Simulation summary

At the SevenNet-0 (machine-learned potential) level, RbLiRuF6 (space group P312) shows an arithmetic mean of the Voigt and Reuss shear moduli of 10.76 GPa, a VRH-averaged elastic modulus E of 28.53 GPa, a C11 of 44.20 GPa, a C12 of 21.89 GPa, a C13 of 19.23 GPa and a C33 of 37.28 GPa.
At the PET-OMat-S (machine-learned potential) level, TiNbAl6 (space group C2/m) shows an arithmetic mean of the Voigt and Reuss shear moduli of 85.60 GPa, a VRH-averaged elastic modulus E of 205.6 GPa, a Poisson's ratio (Voigt–Reuss–Hill average) of 0.201, a longitudinal wave speed cL in a polycrystal of 7.621 km/s, a transverse acoustic velocity vT in polycrystalline form of 4.661 km/s and a Debye temperature derived from elastic moduli of 608.8 K.
At the Stillinger-Weber (force field) level, Cd4ZnSe3S2 (space group C2) shows an arithmetic mean of the Voigt and Reuss shear moduli of 34.85 GPa, a VRH-averaged elastic modulus E of 87.73 GPa, a maximum phonon frequency at Γ (simulation cell) of 416.4 cm-1, an energy of mixing ΔE_mix (reference states: Cd4ZnS5 and Cd4ZnSe5, both in space group I-4) of 3.125 meV/atom, a Poisson's ratio (Voigt–Reuss–Hill average) of 0.259 and a longitudinal wave speed cL in a polycrystal of 4.485 km/s.
According to PET-OMAD-S (machine-learned potential), Y6As5Bi (space group C2/m) has an arithmetic mean of the Voigt and Reuss shear moduli of 44.00 GPa, a VRH-averaged elastic modulus E of 110.0 GPa, a Poisson's ratio (Voigt–Reuss–Hill average) of 0.250, a longitudinal wave speed cL in a polycrystal of 4.600 km/s, a transverse acoustic velocity vT in polycrystalline form of 2.656 km/s and a Debye temperature derived from elastic moduli of 301.1 K.
According to MACE-MPA-0 (machine-learned potential), Mg2Cd5S5Se2 (space group Cm) has an arithmetic mean of the Voigt and Reuss shear moduli of 15.01 GPa, a VRH-averaged elastic modulus E of 40.80 GPa and a Poisson's ratio (Voigt–Reuss–Hill average) of 0.359.
At the MACE-MPA-0 (machine-learned potential) level, Co4Cu3PtNi6 (space group P1) shows an arithmetic mean of the Voigt and Reuss shear moduli of 86.43 GPa, a VRH-averaged elastic modulus E of 224.4 GPa, a maximum phonon frequency at Γ (simulation cell) of 257.2 cm-1, an energy of mixing ΔE_mix (reference states: Co2Pt2Ni3 and Co2Cu2Ni3, both in space group C2/m) of -1.397 meV/atom, a Poisson's ratio (Voigt–Reuss–Hill average) of 0.298 and a longitudinal wave speed cL in a polycrystal of 5.495 km/s.
According to MACE-MPA-0 (machine-learned potential), Co4Pt5Ni (space group P4/mmm) has an arithmetic mean of the Voigt and Reuss shear moduli of 102.6 GPa, a VRH-averaged elastic modulus E of 268.1 GPa, a C11 of 419.3 GPa, a C12 of 116.7 GPa, a C13 of 183.9 GPa and a C33 of 283.6 GPa.
At the PET-OMat-S (machine-learned potential) level, Cs2TaBr6 (space group P-3m1) shows an arithmetic mean of the Voigt and Reuss shear moduli of 2.46 GPa, a VRH-averaged elastic modulus E of 6.55 GPa, a C11 of 18.39 GPa, a C12 of 7.12 GPa, a C13 of 1.68 GPa and a C33 of 7.99 GPa.
At the PET-OMat-S (machine-learned potential) level, Co3NiCu4 (space group Fmm2) shows an arithmetic mean of the Voigt and Reuss shear moduli of 55.69 GPa, a VRH-averaged elastic modulus E of 150.4 GPa, a maximum phonon frequency at Γ (simulation cell) of 269.6 cm-1, an energy of mixing ΔE_mix (reference states: NiCu and CoCu, both in space group Pmma) of 13.23 meV/atom, a Poisson's ratio (Voigt–Reuss–Hill average) of 0.351 and a longitudinal wave speed cL in a polycrystal of 5.203 km/s.
According to PET-OMAD-S (machine-learned potential), YPt4Ge (space group Pmma) has an arithmetic mean of the Voigt and Reuss shear moduli of 49.09 GPa, a VRH-averaged elastic modulus E of 134.9 GPa, a Poisson's ratio (Voigt–Reuss–Hill average) of 0.374, a longitudinal wave speed cL in a polycrystal of 3.978 km/s, a transverse acoustic velocity vT in polycrystalline form of 1.787 km/s and a Debye temperature derived from elastic moduli of 233.6 K.
At the PET-OMAD-S (machine-learned potential) level, Hg3TeSe2 (space group Cmc21) shows an arithmetic mean of the Voigt and Reuss shear moduli of 12.37 GPa, a VRH-averaged elastic modulus E of 34.02 GPa, a maximum phonon frequency at Γ (simulation cell) of 172.3 cm-1, a Poisson's ratio (Voigt–Reuss–Hill average) of 0.375, a longitudinal wave speed cL in a polycrystal of 2.778 km/s and a transverse acoustic velocity vT in polycrystalline form of 1.243 km/s.
According to MACE-MPA-0 (machine-learned potential), SrIn2SnO6 (space group R-3) has an arithmetic mean of the Voigt and Reuss shear moduli of 43.25 GPa, a VRH-averaged elastic modulus E of 111.2 GPa, a C11 of 203.1 GPa, a C12 of 79.43 GPa, a C13 of 35.34 GPa and a C33 of 116.3 GPa.
According to Stillinger-Weber (force field), Hg3STe2 (space group I-4m2) has an arithmetic mean of the Voigt and Reuss shear moduli of 16.18 GPa, a VRH-averaged elastic modulus E of 43.72 GPa, a C11 of 70.93 GPa, a C12 of 33.69 GPa, a C13 of 41.26 GPa and a C33 of 65.18 GPa.
At the SevenNet-0 (machine-learned potential) level, SrLa2 (space group P-3m1) shows an arithmetic mean of the Voigt and Reuss shear moduli of 4.95 GPa, a VRH-averaged elastic modulus E of 13.78 GPa, a C11 of 28.30 GPa, a C12 of 17.44 GPa, a C13 of 16.02 GPa and a C33 of 36.45 GPa.
According to PET-OMAD-S (machine-learned potential), ordered Cu4Si0.5Ge0.5 (space group P4/m) has an arithmetic mean of the Voigt and Reuss shear moduli of 40.63 GPa, a VRH-averaged elastic modulus E of 111.0 GPa, a maximum phonon frequency at Γ (simulation cell) of 270.6 cm-1, an energy of mixing ΔE_mix (reference states: Cu4Ge and Cu4Si, both in space group C2/m) of 0.602 meV/atom, a Poisson's ratio (Voigt–Reuss–Hill average) of 0.365 and a longitudinal wave speed cL in a polycrystal of 4.718 km/s.
At the SevenNet-l3i5 (machine-learned potential) level, NbCo3 (space group R-3m) shows an arithmetic mean of the Voigt and Reuss shear moduli of 59.33 GPa, a VRH-averaged elastic modulus E of 163.5 GPa, a C11 of 309.5 GPa, a C12 of 188.9 GPa, a C13 of 171.8 GPa and a C33 of 321.8 GPa.
According to MACE-MPA-0 (machine-learned potential), Cu2ZnGa2Se3S2 (space group Cm) has an arithmetic mean of the Voigt and Reuss shear moduli of 26.30 GPa, a VRH-averaged elastic modulus E of 68.94 GPa, a maximum phonon frequency at Γ (simulation cell) of 330.2 cm-1, an energy of mixing ΔE_mix (reference states: Cu2ZnGa2S5 and Cu2ZnGa2Se5, both in space group Cm) of 3.981 meV/atom, a Poisson's ratio (Voigt–Reuss–Hill average) of 0.311 and a longitudinal wave speed cL in a polycrystal of 4.424 km/s.
At the PET-MAD-S 1.6 (machine-learned potential) level, CsHO (space group Cmc21) shows an arithmetic mean of the Voigt and Reuss shear moduli of 12.30 GPa, a VRH-averaged elastic modulus E of 30.96 GPa, a Poisson's ratio (Voigt–Reuss–Hill average) of 0.258, a longitudinal wave speed cL in a polycrystal of 2.888 km/s, a transverse acoustic velocity vT in polycrystalline form of 1.649 km/s and a Debye temperature derived from elastic moduli of 206.8 K.
According to PET-OMat-S (machine-learned potential), Ru5PdGa6 (space group Immm) has an arithmetic mean of the Voigt and Reuss shear moduli of 78.74 GPa, a VRH-averaged elastic modulus E of 206.8 GPa, a Poisson's ratio (Voigt–Reuss–Hill average) of 0.313, a longitudinal wave speed cL in a polycrystal of 5.336 km/s, a transverse acoustic velocity vT in polycrystalline form of 2.784 km/s and a Debye temperature derived from elastic moduli of 384.5 K.
At the SevenNet-0 (machine-learned potential) level, Nb4Co3IrPb4 (space group P-43m) shows an arithmetic mean of the Voigt and Reuss shear moduli of 21.31 GPa, a VRH-averaged elastic modulus E of 60.80 GPa, a maximum phonon frequency at Γ (simulation cell) of 203.6 cm-1, an energy of mixing ΔE_mix (reference states: NbIrPb and NbCoPb, both in space group F-43m) of 16.47 meV/atom, a Poisson's ratio (Voigt–Reuss–Hill average) of 0.427 and a longitudinal wave speed cL in a polycrystal of 3.848 km/s.
At the PET-OMat-S (machine-learned potential) level, La6Co2Pd (space group P-31m) shows an arithmetic mean of the Voigt and Reuss shear moduli of 8.33 GPa, a VRH-averaged elastic modulus E of 22.18 GPa, a C11 of 43.12 GPa, a C12 of 19.53 GPa, a C13 of 12.57 GPa and a C33 of 28.11 GPa.
According to MACE-MPA-0 (machine-learned potential), Sc2Mn2SiGe (space group Pmn2_1) (remark: not the ground state) has an arithmetic mean of the Voigt and Reuss shear moduli of 54.12 GPa, a VRH-averaged elastic modulus E of 134.8 GPa, a maximum phonon frequency at Γ (simulation cell) of 323.0 cm-1, an energy of mixing ΔE_mix (reference states: ScMnSi and ScMnGe, both in space group Pnma) of 1.239 meV/atom, a Poisson's ratio (Voigt–Reuss–Hill average) of 0.245 and a longitudinal wave speed cL in a polycrystal of 5.602 km/s.
At the MACE-MPA-0 (machine-learned potential) level, Al6As5Se (space group C2/m) shows an arithmetic mean of the Voigt and Reuss shear moduli of 43.79 GPa, a VRH-averaged elastic modulus E of 111.1 GPa, a maximum phonon frequency at Γ (simulation cell) of 283.6 cm-1, a Poisson's ratio (Voigt–Reuss–Hill average) of 0.268, a longitudinal wave speed cL in a polycrystal of 5.474 km/s and a transverse acoustic velocity vT in polycrystalline form of 3.081 km/s.
According to PET-OMat-S (machine-learned potential), TiRh3Au5 (space group Imm2) has an arithmetic mean of the Voigt and Reuss shear moduli of 48.67 GPa, a VRH-averaged elastic modulus E of 132.7 GPa, a maximum phonon frequency at Γ (simulation cell) of 218.6 cm-1, an energy of mixing ΔE_mix (reference states: TiRh8 and TiAu8, both in space group I4/mmm) of 16.05 meV/atom, a Poisson's ratio (Voigt–Reuss–Hill average) of 0.363 and a longitudinal wave speed cL in a polycrystal of 3.863 km/s.
According to DFT-LDA, As5P3 (space group P1) (remark: doubtful: it relaxed to a cell whose proportions differ from the given one's by over 8%) has an arithmetic mean of the Voigt and Reuss shear moduli of 22.93 GPa, a VRH-averaged elastic modulus E of 57.70 GPa, a maximum phonon frequency at Γ (simulation cell) of 346.5 cm-1 and a Poisson's ratio (Voigt–Reuss–Hill average) of 0.258.
According to PET-OMAD-S (machine-learned potential), Y4Se3STe2 (space group C2) has an arithmetic mean of the Voigt and Reuss shear moduli of 23.33 GPa, a VRH-averaged elastic modulus E of 58.81 GPa, a maximum phonon frequency at Γ (simulation cell) of 264.3 cm-1, an energy of mixing ΔE_mix (reference states: Y2Se2Te and Y2S2Te, both in space group Immm) of 3.394 meV/atom, a Poisson's ratio (Voigt–Reuss–Hill average) of 0.261 and a longitudinal wave speed cL in a polycrystal of 3.864 km/s.
At the PET-OMat-S (machine-learned potential) level, Ru6Cu2IrCo6 (space group Cm) (remark: not the ground state) shows an arithmetic mean of the Voigt and Reuss shear moduli of 109.2 GPa, a VRH-averaged elastic modulus E of 276.8 GPa, a maximum phonon frequency at Γ (simulation cell) of 247.5 cm-1, an energy of mixing ΔE_mix (reference states: Ru2IrCo2 and Ru2CuCo2, both in space group R3m) of 21.76 meV/atom, a Poisson's ratio (Voigt–Reuss–Hill average) of 0.267 and a longitudinal wave speed cL in a polycrystal of 5.524 km/s.
According to rigid-ion Morse (force field), Gd2Ge2O7 (space group C2/m) has an arithmetic mean of the Voigt and Reuss shear moduli of 46.75 GPa, a VRH-averaged elastic modulus E of 122.2 GPa, a Poisson's ratio (Voigt–Reuss–Hill average) of 0.307, a longitudinal wave speed cL in a polycrystal of 5.348 km/s, a transverse acoustic velocity vT in polycrystalline form of 2.823 km/s and a Debye temperature derived from elastic moduli of 383.4 K.
According to SevenNet-0 (machine-learned potential), La3IrAu (space group Cmcm) has an arithmetic mean of the Voigt and Reuss shear moduli of 8.33 GPa, a VRH-averaged elastic modulus E of 23.57 GPa, a Poisson's ratio (Voigt–Reuss–Hill average) of 0.415, a longitudinal wave speed cL in a polycrystal of 2.557 km/s, a transverse acoustic velocity vT in polycrystalline form of 0.973 km/s and a Debye temperature derived from elastic moduli of 105.2 K.
At the MACE-MPA-0 (machine-learned potential) level, MnRhNiGa (space group F-43m) (remark: doubtful: the cell is unstable against strain in DFT) shows an arithmetic mean of the Voigt and Reuss shear moduli of 48.68 GPa, a VRH-averaged elastic modulus E of 133.3 GPa, a C11 of 190.9 GPa, a C12 of 159.5 GPa, a C44 of 98.96 GPa and a Poisson's ratio (Voigt–Reuss–Hill average) of 0.369.
At the PET-OMAD-S (machine-learned potential) level, Ag2Nb2Se5S (space group Amm2) shows an arithmetic mean of the Voigt and Reuss shear moduli of 27.29 GPa, a VRH-averaged elastic modulus E of 73.54 GPa, a maximum phonon frequency at Γ (simulation cell) of 335.7 cm-1, an energy of mixing ΔE_mix (reference states: AgNbSe3 and AgNbS3, both in space group Cmcm) of -3.061 meV/atom, a Poisson's ratio (Voigt–Reuss–Hill average) of 0.347 and a longitudinal wave speed cL in a polycrystal of 4.108 km/s.
According to PET-OMAD-S (machine-learned potential), IrRh2Pt (space group P4/mmm) has an arithmetic mean of the Voigt and Reuss shear moduli of 166.6 GPa, a VRH-averaged elastic modulus E of 423.4 GPa, a C11 of 570.0 GPa, a C12 of 153.6 GPa, a C13 of 214.8 GPa and a C33 of 470.9 GPa.